Relaxed structures from a DFT study of Cu on Ge's site at the 90° Shockley partial in Ge (Fd-3m)

They can include metastable forms and reference structures, such as a clean host or a free molecule. Learned potentials proposed many of the starting structures, and made any amorphous part.

The defect in the dipole's cell (CuGe575, charge +1), relaxed in r2SCAN:
576
Lattice="19.6666 -19.7399 -0.006 21.9507 19.7399 -0.0039 0 0 16.0607" pbc="T T T"
Ge 17.15 -13.588 0.024
Ge 24.098 -13.558 0.037
Ge 19.468 -12.759 0.023
Ge 26.368 -12.687 0.033
Ge 12.447 -10.296 0.02
Ge 7.801 -6.947 0.047
Ge 10.132 -6.044 0.042
Ge 36.996 0.354 -0.002
Ge 36.861 2.843 0.029
Ge 32.06 3.515 0.041
Ge 34.387 6.935 0.025
Ge 27.417 9.456 -0.002
Ge 29.755 10.29 0.027
Ge 15.828 12.704 0.037
Ge 22.716 12.744 0.028
Ge 18.1 13.559 0.029
Ge 25.028 13.564 0.037
Ge 21.928 -16.858 0.08
Ge 17.237 -16.059 0.05
Ge 10.122 -3.521 0.065
Ge 5.278 -2.87 0.101
Ge 33.149 -2.874 0.114
Ge 39.458 -0.431 0.061
Ge 9.037 3.031 0.115
Ge 4.535 3.726 0.092
Ge 32.054 6.04 0.051
Ge 17.997 16.013 0.071
Ge 24.921 16.027 0.074
Ge 20.261 16.863 0.062
Ge 2.579 0.418 0.171
Ge 4.935 -0.41 0.252
Ge 9.488 0.653 0.541
Ge 32.462 -0.493 0.58
Ge 11.864 0.668 1.492
Ge 30.224 -0.685 1.66
Ge 16.448 -0.415 1.773
Ge 18.808 0.409 1.842
Ge 29.773 -10.221 1.949
Ge 27.506 -6.205 1.94
Ge 27.553 -3.776 1.919
Ge 20.768 -3.703 1.918
Ge 13.729 -3.632 1.899
Ge 29.849 -3.068 1.917
Ge 16.131 -2.867 1.899
Ge 23.097 -2.863 1.917
Ge 23.358 -0.405 1.877
Ge 25.694 0.431 1.853
Ge 19.101 2.864 1.901
Ge 26.058 2.877 1.93
Ge 12.305 3.05 1.866
Ge 21.433 3.702 1.914
Ge 28.455 3.656 1.938
Ge 14.618 3.756 1.883
Ge 14.677 6.198 1.929
Ge 16.979 6.997 1.949
Ge 10.118 7.105 1.946
Ge 13.653 -13.599 2.038
Ge 20.639 -13.575 2.036
Ge 15.977 -12.757 2.029
Ge 22.937 -12.745 2.035
Ge 15.96 -10.28 1.999
Ge 22.901 -10.287 1.996
Ge 18.289 -9.463 1.991
Ge 11.285 -9.429 2.031
Ge 25.192 -9.447 1.99
Ge 32.084 -7.086 1.955
Ge 18.327 -6.993 1.955
Ge 25.21 -7.005 1.958
Ge 11.303 -6.918 2.037
Ge 20.655 -6.168 1.951
Ge 34.346 -6.216 2.033
Ge 13.66 -6.119 1.954
Ge 28.535 6.135 1.981
Ge 21.549 6.167 1.952
Ge 30.895 6.928 2.044
Ge 23.878 6.992 1.962
Ge 16.999 9.446 1.99
Ge 30.914 9.434 2.041
Ge 23.914 9.46 1.997
Ge 12.432 10.24 1.958
Ge 19.294 10.279 1.994
Ge 26.242 10.279 2.009
Ge 19.253 12.738 2.029
Ge 26.219 12.753 2.039
Ge 21.545 13.571 2.034
Ge 18.442 -16.863 2.061
Ge 20.744 -16.036 2.072
Ge 6.592 -6.146 2.059
Ge 34.266 -3.772 2.084
Ge 6.513 -3.671 2.093
Ge 36.503 -2.886 2.076
Ge 8.831 -2.769 2.111
Ge 1.407 -0.423 2.135
Ge 40.635 0.403 2.077
Ge 33.344 2.785 2.105
Ge 5.686 2.896 2.108
Ge 35.671 3.663 2.053
Ge 7.909 3.827 2.11
Ge 7.846 6.259 2.052
Ge 21.431 16.035 2.067
Ge 23.726 16.856 2.081
Ge 36.064 -0.438 2.166
Ge 6.057 0.444 2.276
Ge 8.434 -0.326 2.476
Ge 33.691 0.342 2.482
Ge 12.93 -0.312 3.576
Ge 29.224 0.321 3.693
Ge 26.845 -0.416 3.817
Ge 15.329 0.424 3.757
Ge 30.937 -3.918 3.934
Ge 17.279 -3.7 3.916
Ge 24.21 -3.689 3.932
Ge 19.636 -2.878 3.922
Ge 26.523 -2.868 3.917
Ge 12.56 -2.763 3.898
Ge 19.914 -0.419 3.869
Ge 22.258 0.426 3.888
Ge 29.631 2.775 3.93
Ge 15.668 2.873 3.886
Ge 22.561 2.881 3.929
Ge 17.987 3.691 3.911
Ge 24.917 3.71 3.938
Ge 11.256 3.935 3.899
Ge 11.26 6.337 3.942
Ge 13.576 7.039 3.943
Ge 17.17 -13.563 4.042
Ge 24.095 -13.561 4.049
Ge 19.484 -12.744 4.04
Ge 26.365 -12.691 4.046
Ge 12.449 -10.288 4.038
Ge 19.453 -10.278 4.004
Ge 26.333 -10.256 4.003
Ge 14.787 -9.455 4.004
Ge 21.764 -9.452 3.999
Ge 28.625 -9.443 3.96
Ge 14.82 -6.968 3.968
Ge 21.798 -6.988 3.965
Ge 28.627 -7.024 3.95
Ge 30.944 -6.318 3.954
Ge 17.172 -6.169 3.958
Ge 24.107 -6.151 3.961
Ge 18.094 6.154 3.953
Ge 25.029 6.177 3.973
Ge 34.399 6.946 4.043
Ge 20.406 6.986 3.962
Ge 27.379 6.982 3.989
Ge 13.578 9.459 3.967
Ge 20.441 9.45 3.996
Ge 27.415 9.464 4.018
Ge 15.867 10.277 3.997
Ge 22.751 10.279 4.005
Ge 29.753 10.297 4.046
Ge 15.829 12.719 4.039
Ge 22.718 12.745 4.035
Ge 18.105 13.569 4.038
Ge 25.029 13.565 4.048
Ge 21.923 -16.858 4.085
Ge 17.273 -16.028 4.071
Ge 7.801 -6.941 4.064
Ge 10.133 -6.043 4.057
Ge 10.123 -3.52 4.08
Ge 33.158 -3 4.128
Ge 5.281 -2.868 4.109
Ge 39.595 -0.414 4.136
Ge 2.566 0.417 4.144
Ge 37.229 0.414 4.138
Ge 36.911 2.88 4.069
Ge 9.037 3.031 4.13
Ge 32.076 3.531 4.086
Ge 4.531 3.723 4.102
Ge 32.063 6.052 4.063
Ge 17.997 16.027 4.076
Ge 24.925 16.03 4.081
Ge 20.272 16.864 4.084
Ge 4.927 -0.409 4.242
Ge 32.709 -0.627 4.597
Ge 9.488 0.653 4.555
Ge 11.861 0.668 5.508
Ge 30.346 -0.645 5.595
Ge 16.445 -0.415 5.796
Ge 25.759 0.423 5.85
Ge 20.774 -3.698 5.936
Ge 27.59 -3.741 5.928
Ge 13.729 -3.631 5.916
Ge 29.902 -3.03 5.924
Ge 16.13 -2.865 5.917
Ge 23.105 -2.859 5.936
Ge 23.401 -0.403 5.885
Ge 18.805 0.411 5.871
Ge 19.097 2.866 5.921
Ge 26.077 2.875 5.939
Ge 12.304 3.05 5.883
Ge 28.479 3.645 5.946
Ge 21.43 3.702 5.937
Ge 14.616 3.758 5.901
Ge 14.677 6.2 5.949
Ge 15.989 -12.748 6.047
Ge 15.965 -10.273 6.016
Ge 22.913 -10.273 6.012
Ge 29.774 -10.221 5.966
Ge 18.294 -9.457 6.008
Ge 11.287 -9.423 6.049
Ge 25.205 -9.432 6.006
Ge 32.087 -7.082 5.97
Ge 18.331 -6.988 5.972
Ge 25.229 -6.985 5.973
Ge 20.66 -6.164 5.968
Ge 27.53 -6.18 5.955
Ge 13.661 -6.117 5.971
Ge 28.544 6.129 5.99
Ge 21.547 6.167 5.97
Ge 16.979 6.999 5.961
Ge 23.874 6.995 5.982
Ge 10.117 7.104 5.961
Ge 17.002 9.448 5.999
Ge 23.912 9.463 6.014
Ge 12.433 10.243 5.974
Ge 19.297 10.279 6.004
Ge 26.24 10.282 6.027
Ge 19.262 12.737 6.034
Ge 21.557 13.565 6.047
Ge 18.477 -16.845 6.082
Ge 20.771 -16.019 6.089
Ge 13.663 -13.585 6.059
Ge 20.657 -13.559 6.053
Ge 22.952 -12.732 6.051
Ge 11.303 -6.914 6.054
Ge 34.362 -6.236 6.056
Ge 6.589 -6.14 6.074
Ge 34.297 -3.802 6.117
Ge 6.51 -3.666 6.108
Ge 36.529 -2.887 6.091
Ge 8.829 -2.767 6.124
Ge 40.776 0.432 6.107
Ge 33.38 2.774 6.127
Ge 5.68 2.896 6.122
Ge 35.698 3.68 6.077
Ge 7.904 3.826 6.124
Ge 7.844 6.258 6.067
Ge 30.903 6.928 6.059
Ge 30.917 9.436 6.054
Ge 26.216 12.757 6.055
Ge 21.451 16.024 6.077
Ge 23.743 16.854 6.095
Ge 1.492 -0.418 6.157
Ge 36.17 -0.429 6.204
Ge 6.041 0.442 6.281
Ge 8.424 -0.325 6.485
Ge 33.792 0.334 6.526
Ge 12.922 -0.313 7.592
Ge 29.327 0.331 7.694
Ge 26.919 -0.408 7.824
Ge 15.319 0.424 7.773
Ge 17.283 -3.697 7.932
Ge 24.232 -3.678 7.945
Ge 19.643 -2.874 7.938
Ge 26.553 -2.853 7.932
Ge 12.557 -2.763 7.914
Ge 19.941 -0.418 7.885
Ge 22.302 0.423 7.904
Ge 29.663 2.787 7.946
Ge 15.665 2.872 7.902
Ge 22.573 2.881 7.943
Ge 17.982 3.696 7.927
Ge 11.253 3.936 7.914
Ge 19.463 -10.267 8.021
Ge 26.34 -10.247 8.019
Ge 14.792 -9.448 8.021
Ge 21.774 -9.442 8.015
Ge 28.632 -9.432 7.976
Ge 14.823 -6.964 7.984
Ge 21.81 -6.978 7.981
Ge 28.638 -7.012 7.967
Ge 30.954 -6.303 7.969
Ge 17.176 -6.165 7.974
Ge 24.121 -6.14 7.977
Ge 30.962 -3.9 7.953
Ge 24.932 3.702 7.952
Ge 18.091 6.159 7.969
Ge 25.034 6.171 7.987
Ge 11.258 6.339 7.959
Ge 13.573 7.046 7.961
Ge 20.404 6.987 7.977
Ge 27.386 6.971 8.002
Ge 20.441 9.449 8.009
Ge 13.576 9.469 7.987
Ge 27.416 9.458 8.032
Ge 15.874 10.265 8.012
Ge 22.751 10.279 8.023
Ge 18.122 13.556 8.046
Ge 21.932 -16.853 8.108
Ge 17.3 -16.011 8.088
Ge 24.101 -13.554 8.067
Ge 17.187 -13.549 8.059
Ge 19.499 -12.732 8.056
Ge 26.37 -12.684 8.063
Ge 12.454 -10.281 8.054
Ge 7.798 -6.94 8.078
Ge 10.13 -6.04 8.073
Ge 10.118 -3.518 8.096
Ge 5.283 -2.867 8.129
Ge 39.708 -0.411 8.119
Ge 37.397 0.443 8.099
Ge 36.947 2.891 8.086
Ge 9.033 3.032 8.145
Ge 32.107 3.535 8.103
Ge 4.538 3.729 8.121
Ge 32.078 6.057 8.076
Ge 34.411 6.955 8.064
Ge 29.752 10.298 8.058
Ge 15.849 12.699 8.056
Ge 22.72 12.743 8.054
Ge 25.031 13.566 8.067
Ge 18.028 16.01 8.08
Ge 24.927 16.029 8.101
Ge 20.298 16.857 8.089
Ge 33.195 -3.019 8.157
Ge 2.598 0.424 8.183
Ge 4.946 -0.406 8.271
Ge 32.785 -0.644 8.646
Ge 9.476 0.653 8.571
Ge 11.852 0.667 9.523
Ge 30.427 -0.618 9.638
Ge 16.444 -0.414 9.804
Ge 20.786 -3.693 9.95
Ge 27.616 -3.724 9.948
Ge 13.727 -3.631 9.931
Ge 29.929 -2.994 9.939
Ge 16.128 -2.865 9.93
Ge 23.122 -2.853 9.95
Ge 23.453 -0.402 9.906
Ge 18.803 0.412 9.873
Ge 25.841 0.415 9.882
Ge 19.1 2.867 9.932
Ge 12.3 3.048 9.897
Ge 21.433 3.705 9.947
Ge 14.613 3.755 9.915
Ge 15.973 -10.265 10.032
Ge 22.919 -10.268 10.029
Ge 29.779 -10.209 9.983
Ge 18.301 -9.45 10.023
Ge 25.212 -9.423 10.022
Ge 32.094 -7.05 9.996
Ge 18.337 -6.983 9.987
Ge 25.241 -6.975 9.99
Ge 20.667 -6.158 9.983
Ge 27.543 -6.164 9.972
Ge 13.66 -6.117 9.986
Ge 26.095 2.871 9.955
Ge 28.496 3.63 9.969
Ge 28.551 6.119 10.005
Ge 14.675 6.197 9.962
Ge 21.547 6.17 9.984
Ge 16.976 6.999 9.981
Ge 23.877 6.994 9.995
Ge 10.12 7.113 9.978
Ge 17.001 9.447 10.022
Ge 23.913 9.461 10.028
Ge 12.433 10.266 9.995
Ge 19.299 10.269 10.019
Ge 26.241 10.279 10.042
Ge 19.267 12.722 10.048
Ge 18.477 -16.849 10.107
Ge 20.77 -16.019 10.111
Ge 13.682 -13.577 10.076
Ge 20.658 -13.558 10.072
Ge 16.001 -12.737 10.063
Ge 22.954 -12.728 10.069
Ge 11.287 -9.422 10.063
Ge 11.301 -6.913 10.068
Ge 34.384 -6.248 10.068
Ge 6.589 -6.143 10.091
Ge 34.337 -3.821 10.139
Ge 6.508 -3.668 10.127
Ge 36.563 -2.893 10.077
Ge 8.827 -2.767 10.143
Ge 36.371 -0.414 10.104
Ge 40.782 0.427 10.144
Ge 33.413 2.797 10.145
Ge 5.684 2.9 10.142
Ge 35.723 3.69 10.097
Ge 7.907 3.831 10.143
Ge 7.848 6.264 10.084
Ge 30.903 6.932 10.068
Ge 30.916 9.438 10.064
Ge 26.216 12.754 10.072
Ge 21.557 13.562 10.065
Ge 21.452 16.022 10.098
Ge 23.742 16.855 10.115
Ge 1.497 -0.416 10.186
Ge 6.044 0.445 10.313
Ge 34.076 0.39 10.403
Ge 8.424 -0.325 10.51
Ge 12.923 -0.313 11.605
Ge 29.485 0.304 11.813
Ge 15.322 0.424 11.785
Ge 17.282 -3.698 11.944
Ge 19.641 -2.874 11.947
Ge 12.557 -2.763 11.929
Ge 19.93 -0.418 11.884
Ge 27.011 -0.417 11.874
Ge 22.284 0.424 11.893
Ge 15.667 2.871 11.915
Ge 17.985 3.695 11.94
Ge 11.254 3.935 11.93
Ge 19.459 -10.274 12.037
Ge 26.354 -10.229 12.034
Ge 14.79 -9.451 12.035
Ge 21.771 -9.445 12.031
Ge 28.648 -9.4 11.991
Ge 14.822 -6.966 11.998
Ge 21.81 -6.98 11.996
Ge 28.669 -6.968 11.985
Ge 17.174 -6.167 11.987
Ge 30.984 -6.207 11.991
Ge 24.124 -6.139 11.992
Ge 31.012 -3.77 11.995
Ge 24.241 -3.677 11.961
Ge 26.567 -2.85 11.954
Ge 29.692 2.781 11.969
Ge 22.573 2.881 11.951
Ge 24.933 3.703 11.96
Ge 18.093 6.157 11.984
Ge 25.036 6.171 11.999
Ge 11.259 6.338 11.973
Ge 13.574 7.042 11.973
Ge 20.404 6.989 11.993
Ge 27.389 6.968 12.015
Ge 13.577 9.463 11.997
Ge 20.439 9.452 12.03
Ge 27.417 9.454 12.045
Ge 15.87 10.27 12.036
Ge 22.75 10.278 12.039
Ge 21.932 -16.853 12.129
Ge 17.279 -16.028 12.11
Ge 17.176 -13.564 12.077
Ge 24.106 -13.548 12.083
Ge 19.489 -12.74 12.074
Ge 26.376 -12.671 12.079
Ge 12.453 -10.283 12.067
Ge 7.799 -6.944 12.094
Ge 10.131 -6.042 12.089
Ge 10.119 -3.52 12.112
Ge 5.279 -2.868 12.148
Ge 36.926 2.854 12.119
Ge 32.11 3.543 12.137
Ge 4.539 3.733 12.139
Ge 32.077 6.058 12.073
Ge 34.403 6.955 12.071
Ge 29.754 10.293 12.074
Ge 15.838 12.707 12.09
Ge 22.717 12.743 12.072
Ge 18.121 13.536 12.056
Ge 25.028 13.565 12.084
Ge 18.022 15.979 12.082
Ge 24.923 16.029 12.122
Ge 20.287 16.846 12.11
Ge 33.28 -2.912 12.151
Ge 39.695 -0.426 12.155
Ge 2.579 0.421 12.22
Ge 37.374 0.398 12.152
Ge 9.035 3.031 12.162
Ge 4.934 -0.408 12.298
Ge 33.66 -0.502 12.647
Ge 9.482 0.653 12.589
Ge 11.858 0.668 13.538
Ge 16.447 -0.415 13.817
Ge 13.729 -3.631 13.945
Ge 16.13 -2.866 13.944
Ge 30.426 -0.581 13.924
Ge 35.988 -0.577 13.919
Ge 23.406 -0.406 13.892
Ge 18.807 0.411 13.884
Ge 25.769 0.415 13.851
Ge 19.1 2.866 13.946
Ge 12.303 3.049 13.912
Ge 14.616 3.755 13.929
Ge 15.951 -10.296 14.046
Ge 22.915 -10.273 14.043
Ge 29.773 -10.216 13.994
Ge 18.282 -9.47 14.037
Ge 25.208 -9.425 14.037
Ge 32.08 -7.071 13.997
Ge 18.325 -6.998 14
Ge 25.238 -6.978 14.005
Ge 20.656 -6.169 13.995
Ge 27.54 -6.16 13.991
Ge 13.66 -6.118 14.001
Ge 20.774 -3.702 13.959
Ge 27.615 -3.72 13.973
Ge 29.924 -2.971 14.008
Ge 23.108 -2.861 13.957
Ge 26.086 2.867 13.962
Ge 28.49 3.626 13.979
Ge 21.433 3.703 13.958
Ge 28.551 6.114 14.018
Ge 14.677 6.197 13.976
Ge 21.548 6.168 13.998
Ge 16.978 6.997 13.996
Ge 23.878 6.993 14.008
Ge 10.117 7.108 13.99
Ge 17.001 9.445 14.038
Ge 23.913 9.461 14.044
Ge 12.427 10.251 13.998
Ge 19.295 10.279 14.041
Ge 18.465 -16.859 14.122
Ge 20.76 -16.026 14.127
Ge 13.624 -13.643 14.08
Ge 20.652 -13.565 14.087
Ge 15.956 -12.781 14.074
Ge 22.949 -12.733 14.084
Ge 11.286 -9.426 14.078
Ge 11.302 -6.916 14.083
Ge 34.349 -6.235 14.099
Ge 6.59 -6.145 14.106
Ge 6.509 -3.67 14.143
Ge 36.555 -2.96 14.087
Ge 33.288 2.597 14.148
Ge 35.602 3.597 14.093
Ge 7.846 6.261 14.098
Ge 30.909 6.918 14.083
Ge 30.918 9.427 14.08
Ge 26.241 10.279 14.055
Ge 19.255 12.738 14.077
Ge 26.216 12.753 14.087
Ge 21.551 13.562 14.084
Ge 21.438 16.021 14.119
Ge 23.73 16.852 14.135
Ge 34.29 -3.801 14.176
Ge 8.828 -2.768 14.159
Ge 1.461 -0.422 14.224
Ge 40.724 0.413 14.191
Ge 5.684 2.897 14.157
Ge 7.907 3.828 14.157
Ge 6.046 0.443 14.33
Ge 8.427 -0.326 14.525
Cu 32.524 0.365 14.454
Ge 12.928 -0.313 15.62
Ge 29.114 0.321 15.82
Ge 15.326 0.423 15.8
Ge 12.559 -2.763 15.943
Ge 19.929 -0.42 15.899
Ge 26.769 -0.417 15.895
Ge 22.282 0.423 15.908
Ge 15.668 2.872 15.93
Ge 11.256 3.936 15.944
Ge 19.445 -10.29 16.049
Ge 26.338 -10.251 16.049
Ge 14.784 -9.459 16.048
Ge 21.758 -9.459 16.043
Ge 28.63 -9.433 16.006
Ge 14.82 -6.971 16.012
Ge 21.794 -6.995 16.009
Ge 28.636 -7.013 15.999
Ge 30.954 -6.304 16.004
Ge 17.172 -6.171 16.001
Ge 24.103 -6.156 16.004
Ge 30.972 -3.9 16.005
Ge 17.28 -3.701 15.958
Ge 24.207 -3.697 15.974
Ge 19.639 -2.878 15.962
Ge 26.517 -2.87 15.967
Ge 29.613 2.762 16.009
Ge 22.569 2.88 15.965
Ge 17.987 3.693 15.955
Ge 24.928 3.702 15.97
Ge 18.094 6.155 16
Ge 25.035 6.171 16.012
Ge 11.258 6.338 15.986
Ge 13.574 7.042 15.985
Ge 20.405 6.988 16.008
Ge 27.387 6.972 16.025
Ge 13.574 9.463 16.008
Ge 20.439 9.452 16.045
Ge 15.866 10.267 16.049
Ge 22.75 10.279 16.054
